DFT results

| Formula | Symmetry | Case | Functional | Remark | Result |
|---|---|---|---|---|---|
| C7H6Cl2N4 | P21/c | Se on Cl's site, site 4e at 0.39 0.1 0.78, in equilibrium with the phases into which the crystal would decompose | r2SCAN+rVV10 with HSE06 band edges | - | formation energy with Fermi level at valence band top (charge +1) 2.32 eV; formation energy with Fermi level at valence band top (charge 0) 3.00 eV; formation energy with Fermi level at valence band top (charge -1) 5.36 eV |
| monocalcium aluminate (CaAl₂O₄) | P2₁/m, no. 11 | Ca_Al center, 2e site at (0.35, 0.25, 0.87), most favorable growth conditions for the defect | r2SCAN with HSE06 band edges | further charges may be stable | formation energy with Fermi level at valence band top (charge 0) 3.23 eV; formation energy with Fermi level at valence band top (charge -1) 4.84 eV |
| CuHg2AlSe4 | I-4 | Li on Hg's site, site 2c at 0 0.5 0.25, in the growth that favours it most | r2SCAN+rVV10 with HSE06 band edges | - | formation energy with Fermi level at valence band top (charge 0) 0.69 eV; formation energy with Fermi level at valence band top (charge -1) 0.71 eV |
| ordered Cd₀.₅Zn₀.₅Te | P-4m2, no. 115 | Te_Cd center, in the growth limit that most favours this defect | r2SCAN+rVV10 with HSE06 band edges | - | formation energy with Fermi level at valence band top (charge +2) 0.97 eV; formation energy with Fermi level at valence band top (charge +1) 1.10 eV; formation energy with Fermi level at valence band top (charge 0) 1.56 eV; formation energy with Fermi level at valence band top (charge -1) 2.92 eV; formation energy with Fermi level at valence band top (charge -2) 4.33 eV |